{"compound": "polar Pca2_1 Hf0.5Zr0.5O2(001) slab between the (111) faces of two iridium electrodes shorted together", "system": "8 cation planes thick, ordered alloy, fcc Ir strained to fit the film, abrupt single-domain model, polarization counted from cubic fluorite", "method": "LDA on r2SCAN+rVV10 geometries", "remark": "the same calculation in HSE06 missed its lab check; the electrode is strained by up to 6.7%", "depth of the valence-band maximum below the electrode Fermi level (P toward the interface) [eV]": 1.26}
{"compound": "2H-MoTe2", "space_group": "P63/mmc", "system": "iridium atom occupying a molybdenum lattice site (IrMo)", "method": "DD-RSH-CAM", "shortest Ir–Te bond length, q = +1 [Å]": 2.60, "Ir off-site displacement, q = +1 [Å]": 0.34, "shortest Ir–Te bond length, q = 0 [Å]": 2.60, "Ir off-site displacement, q = 0 [Å]": 0.35, "shortest Ir–Te bond length, q = -1 [Å]": 2.63, "Ir off-site displacement, q = -1 [Å]": 0.30}
{"compound": "bixbyite In2O3", "system": "yttrium atom occupying an indium lattice site (YIn), on the In site with 6 O neighbours at a mean 2.19 Å, net spin 1 μB at charge +1 and 0 μB at charge 0", "method": "HISS", "remark": "such values missed their lab check", "effective vibrational energy ħΩ of the charge +1 state along the +1/0 configuration coordinate [meV]": 26, "Franck–Condon shift d_FC in charge state 0, from the geometry of charge state +1 [eV]": 1.46, "electron–phonon coupling strength (Huang–Rhys factor) in charge state 0, from the geometry of charge state +1": 41, "effective vibrational energy ħΩ of the charge 0 state along the +1/0 configuration coordinate [meV]": 33, "photoluminescence linewidth at 0 K for recombination of a conduction-band electron with the defect in charge state +1 [eV]": 0.53}
{"compound": "amorphous Ga-Zn oxide (Ga:Zn = 1:2)", "system": "O atom (neighbours Ga at 1.82 Å (which has 4 O), Zn at 1.92 Å (4 O), Zn at 1.93 Å (4 O); 2.99 Å from the defect) at an O vacancy (charge 0; the missing O was bonded to 4 Zn; nearest metals Zn at 1.5 Å, Zn at 1.5 Å, Zn at 1.8 Å, Ga at 2.9 Å and Zn at 3.0 Å), 1 eV broadening, energy scale calibrated to ZnO's measured peak", "method": "r2SCAN with a full core hole", "remark": "such values missed their lab check; a learned potential made the glass", "onset energy of the oxygen K-edge NEXAFS spectrum at the 0.25 Mb level [eV]": 532.17, "center of mass of the O K-edge XAS spectrum between 528 and 548 eV [eV]": 538.61, "O K-edge NEXAFS peak energy (sole peak) [eV]": 537.1}
{"compound": "4H-SiC", "system": "titanium–oxygen complex (TiSi–OC), 4H polytype, charge +1, spin 1/2, on the hexagonal site of C and the quasi-cubic site of Si, about Cs symmetry, nucleus: Si with 3 C at 1.83 to 1.86 Å and 1 O at 1.92 Å, 3.04 Å from the atom with the most spin", "method": "HSE06", "remark": "the isotropic part lacks core polarization", "²⁹Si HFC A_xx (principal value of smallest magnitude) [MHz]": -8.41, "middle principal silicon-29 HFC value by magnitude [MHz]": -8.81, "largest-magnitude principal value of the ²⁹Si hyperfine tensor [MHz]": -9.06}
{"compound": "amorphous form of InGaZnO4", "system": "O atom (bonded to 2 Ga and 1 Zn; 3.28 Å from the defect) at interstitial H (charge -1; as H on metal; nearest metals Zn at 1.6 Å, In at 1.9 Å, Zn at 2.5 Å, Ga at 3.5 Å and Ga at 3.5 Å)", "method": "r2SCAN", "remark": "not checked against measurements; a learned potential made the glass; usually not the lowest form at this charge; without the cell's charged background, about 0.2 eV higher per unit of positive charge; with the core hole its sign may differ", "initial-state O 1s core-level binding energy shift relative to the O average in the defect-free film [eV]": -0.62, "O 1s binding energy shift in the initial-state approximation, relative to the same atom without the defect [eV]": -0.40}
{"compound": "amorphous Zr2Al2O7 network", "system": "one Ar atom, at one cell's lowest site, centred 2.15 Å from the nearest atom of the undisturbed glass, closest contact Ar to O 2.60 Å", "method": "PBE0-D3(BJ) on r2SCAN+rVV10 geometries", "remark": "not checked against measurements; a learned potential made the glass", "gas insertion energy E_ins (w.r.t. the free gas, negative for binding) [eV]": 1.26}
{"compound": "aqueous conversion of [Cu(C6H6NO6)(H2O)2]⁻ (octahedral, doublet, ligand bound by 1 amine N and 3 carboxyl O) to [Cu(C6H6NO6)(H2O)2]⁻ (square pyramidal, doublet, ligand bound by 1 amine N and 2 carboxyl O)", "system": "ligand, in any protonation state: nitrilotriacetate", "method": "LC-ωPBE-D3(BJ)/SMD//B3LYP-D4 with no outer waters", "remark": "not checked against measurements", "standard Gibbs energy change (ΔG°, 25 °C) [kJ/mol]": 15.0}